Calculated properties

When monoclinic Ba3Cd2Sb4 (C2/m, #12) (relaxed using the r2SCAN functional, b the shortest axis and a the longest) is calculated with PBEsol + Boltzmann transport with a constant mean free path (remark: the same calculation in r2SCAN missed its lab check; without dispersion, so weakly bound layers or chains may lie too far apart; so anisotropic that a polycrystal's value can lie far from the mean), the low-field ordinary Hall constant at 295 K, averaged over field directions (positive if hole-like) is 63.9 ×10⁻¹⁰ m³/C.
We ran optB88-vdW//rev-vdW-DF2 on the reaction (CH3)3CN* → CH3C(CH3)N* + CH3* on N-terminated ε-TaN(10-11) (remark: the same calculation in rev-vdW-DF2 missed its lab check) and found that its Ea from the adsorbed reactant is 1.10 eV.
When h-BN-like bulk GaN (layers kept flat) with 33.3 cat.% Sc filling consecutive basal planes one at a time (Ga32Sc16N48 cell at its equilibrium lattice parameters) is calculated with DFT (PBEsol), the unit-cell edge length a is 3.485 angstrom and the cell length c is 4.448 angstrom.
When a surface Si atom (bonded to 3 Si, and to S of the adsorbate; 0.3 Å below the adsorbate-free surface's top heavy atom) beside reacted SF4 (split into FS (on Si) and 3 × F (on Si)) on bare Si(100) slab with p(2×2) dimer buckling (0.85 nm⁻² coverage) is calculated with HSE06 ΔSCF on r²SCAN+rVV10 geometries (remark: its lab check passed, but had no case like this; other products may be lower), the Si 2p3/2 binding energy (referenced to the vacuum level of the adsorbate-free surface, calibrated to one measured line) is 104.63 eV and the EB(Si 2p3/2) − EB(substrate Si 2p3/2) is 0.33 eV.
When one Ne atom in amorphous SiOCN containing 11 atomic percent hydrogen (modeled as Si40O40N18C10H14) (at the bottleneck in one glass model, encircled by 8 Si, 1 C, 2 N and 5 O atoms, centred 2.13 Å from the closest atom of the undistorted host, tightest contact 2.23 Å from guest Ne to host H) is calculated with r²SCAN on r²SCAN+rVV10 geometries (remark: not checked against measurements; the glass is a bond-switching model), the ETS − E_gas for permeation (TS: highest point of the easiest path through the glass, gas: free-gas reference state) is 0.10 eV and the migration barrier from the lowest-energy site to the highest saddle point on the most favorable path through the glass is 0.16 eV.
When interstitial H in amorphous Ga-Zn oxide (Ga:Zn = 1:5) (Fermi level at the conduction band minimum, against ½H2) is calculated with DD-PBE0 (remark: a learned potential made the glass; not checked against measurements; some of its traps are shallow in r2SCAN, and may ionise in a larger cell), the σ of the defect formation energy E^f over all sampled sites for q = -1 is 0.29 eV.
We ran B2GP-PLYP-D3(BJ)//ωB97X-D3(BJ) on Cl⁺ fragment ion production via e⁻ + RuOCl4 → RuOCl3 + Cl⁺ + 2e⁻ in the gas phase (remark: not checked against measurements) and found that its thermodynamic threshold energy at 0 K is 14.77 eV.
We ran DD-PBE0 + transition-state theory with r²SCAN prefactors on missing oxygen atom in amorphous In-Zn oxide with an In-to-Zn atomic ratio of 1:5 (150-atom model no. 6) (remark: a learned potential made the glass; not checked against measurements) and found that its log₁₀(D / cm² s⁻¹) in charge state +2 at 100 °C is -16.2, its log₁₀(D / cm² s⁻¹) in charge state +2 at 200 °C is -13.2, its log₁₀(D / cm² s⁻¹) in charge state +2 at 300 °C is -11.3 and its log₁₀(D / cm² s⁻¹) in charge state +2 at 400 °C is -10.0.
We ran ωB97X-D3(BJ) on gaseous SnOBr⁺ (singlet, rearranged, cation of: bromooxotin) and found that its charge on the Sn atom from Hirshfeld population analysis (HPA) is 0.97 e, its charge on the O atom from Hirshfeld population analysis (HPA) is -0.26 e and its charge on the Br atom from Hirshfeld population analysis (HPA) is 0.29 e.
When the fcc Cu(111) / about 20 Å of melt-quenched TaN / fcc Cu(111) junction (mean of 3 small samples, listed from the bottom up, close-packed rows parallel, the two leads aligned) is calculated with DFT (r2SCAN) (remark: this method missed its lab check; a learned potential made the glass), the minimum rigid work of separation over all cuts is 2.67 J/m² and the relaxed W_sep at the weakest rigid cut is 1.86 J/m².
We ran ωB97X-D3(BJ) on the gas-phase protonolysis TS for MoCl5 + HN(CH3)2 → Mo(N(CH3)2)Cl4 + HCl (on the doublet potential energy surface) and found that its imaginary-mode wavenumber (magnitude) is 881 cm-1, its Hirshfeld fragment charge (first reactant) is -0.13 e and its net spin population on the first reactant fragment is 1.02.
When cubic CaSn3 (Pm-3m, #221) (r2SCAN-optimized geometry) is calculated with r²SCAN+SOC + Boltzmann transport with a constant relaxation time (remark: the same calculation in r2SCAN missed its lab check on Hall coefficients for a constant mean free path; the lattice has imaginary phonons at 295 K in one or more functionals), the normal Hall coefficient at 295 K (low field, negative for n-type conduction) is 3.51 ×10⁻¹⁰ m³/C.
We ran HSE06-D3(BJ)//r²SCAN+rVV10 on the etch step *AlBr + HBr(g) → *AlBr-Br + H (on 1 N) (HBr splitting its H-Br bond; once the site has reacted with 1 HBr) on clean AlN(10-10) surface (cell area 0.93 nm²) and found that its computed electronic gap of the starting thin slab model, counting surface states is 3.73 eV, its highest occupied level of the slab relative to the vacuum level before reaction is -6.75 eV and its E_LUMO (slab, before reaction, vs. vacuum) is -3.02 eV.
We ran RPBE//rev-vdW-DF2 on Co(CH3C(O)CHC(CH2)O)(acac)2 adsorbed on Co/Si-terminated CoSi(100) (acac: acetylacetonate) (remark: the same calculation in rev-vdW-DF2 missed its lab check) and found that its energy of formation from Co(s), CH4(g), H2O(g) and H2(g) is 19.90 eV.
We ran transition-state theory with Eckart tunneling on ωB97M-V//ωB97X-D3(BJ) on the gas-phase oxidative addition Co(CO)3 + CH3CH2I → Co(C2H5)I(CO)3 (remark: this method missed its lab check on rates; may be far slower at low pressure; backside and radical paths weren't searched) and found that its log₁₀[k∞(100 °C)/(cm³ molec⁻¹ s⁻¹)] is -24.1, its log₁₀[k∞(200 °C)/(cm³ molec⁻¹ s⁻¹)] is -22.1, its log₁₀[k∞(300 °C)/(cm³ molec⁻¹ s⁻¹)] is -20.8 and its log₁₀[k∞(400 °C)/(cm³ molec⁻¹ s⁻¹)] is -19.8.
We ran optB88-vdW on rev-vdW-DF2 geometries on an ordered monolayer of the amine C18H39N (R-NH2 → RNH2*, R = octadecyl) on clean monoclinic WO3(001) (packing density 1.84 molecules/nm², 1 per supercell) (remark: not checked against measurements) and found that its average reaction energy per adsorbate (uncoated surface and gas as reference, negative = favourable) is -3.50 eV.